DFT results

Formula	Symmetry	Case	Functional	Result
Co₃Fe	I4/mmm	Oᵢ⁰, 32-atom cell	r2SCAN meta-GGA	density of states within about 0.4 eV of the Fermi level 0.714 states/eV per atom; spin polarisation near the Fermi level -63.46 %; largest spin moment on one atom 2.930 μB
TaBSe	R-3m	neutral Ta interstitial, 24-atom cell	rVV10	density of states within about 0.4 eV of the Fermi level 0.428 states/eV per atom
IrPd₃Pt₄	C2/m	Ag_Pd (next to 4 Pd and 8 Pt), 1 in 12	HSE06 hybrid DFT	density of states within about 0.4 eV of the Fermi level 0.988 states/eV per atom
Nb2IrPdSi2	Pmc21	-	r2SCAN meta-GGA	density of states within about 0.4 eV of the Fermi level 0.466 states/eV per atom
ZrReS4	-	Nb substituting for Re in a sheet, 1 in 6	GGA-PBEsol	density of states within about 0.4 eV of the Fermi level 0.377 states/eV per atom
AuNiSb	F4̄3m	Bᵢ⁰, 24-atom cell	HSE06 hybrid DFT	density of states within about 0.4 eV of the Fermi level 0.353 states/eV per atom
TiMoTe4	P-3m1	Se substituting for Te (site 1 of 4), 1 in 24	r2SCAN-L	density of states within about 0.4 eV of the Fermi level 0.345 states/eV per atom
zirconium disilicide	C2/c	Au_Si (next to 4 Si and 4 Zr), 1 in 20	r2SCAN meta-GGA	density of states within about 0.4 eV of the Fermi level 0.230 states/eV per atom